Calculated properties

(001)-oriented phase V sodium sulfate surface, 15.6 Å film | PBE | electron affinity 2.23 eV
PbSnI₄, two-dimensional structure | PBE | electron affinity 3.96 eV